Calculated properties

Q: What does r²SCAN give for YMgRh4 (#216)?
A: The states at the Fermi level is 0.64 per eV per atom.

Q: What does r²SCAN give for Pd6AuGe (P4/mmm)?
A: The states at the Fermi level is 0.69 per eV per atom.

Q: What does r²SCAN give for L12 HfPt3 (Pm-3m)?
A: The states at the Fermi level is 0.048 per eV per atom.

Q: What does r²SCAN give for MgPd4Zn5 (P4/mmm)?
A: The states at the Fermi level is 0.30 per eV per atom.

Q: What does r²SCAN give for Ac2Pt3GaSi4 (#115)?
A: The states at the Fermi level is 0.32 per eV per atom.

Q: What does r²SCAN give for TiTaSi (#70)?
A: The states at the Fermi level is 0.66 per eV per atom.

Q: What does r²SCAN give for CaRuB4 (#65)?
A: The states at the Fermi level is 0.30 per eV per atom.

Q: What does r²SCAN give for Y2CuZn3 (#25)?
A: The states at the Fermi level is 0.72 per eV per atom.

Q: What does r²SCAN give for Sc8AsSe4S3 (#166)?
A: The states at the Fermi level is 0.50 per eV per atom.

Q: What does r²SCAN give for MnAu2Zn2 (#12)?
A: The states at the Fermi level is 0.22 per eV per atom.

Q: What does r²SCAN give for LiSr2Si3 (#70)?
A: The states at the Fermi level is 0.080 per eV per atom.

Q: What does r²SCAN give for Ti3Zn4 (#176)?
A: The states at the Fermi level is 0.54 per eV per atom.

Task: estimate the r²SCAN result for V4Ga2CN (#164).
Answer: states at the Fermi level 0.56 per eV per atom

Task: estimate the r²SCAN result for Y2Cu2Al (#127).
Answer: states at the Fermi level 0.74 per eV per atom

Q: What does r²SCAN give for Ca5Au (Pnma)?
A: The states at the Fermi level is 0.99 per eV per atom.

Q: What does r²SCAN give for FeIr5 (#65)?
A: The states at the Fermi level is 0.77 per eV per atom.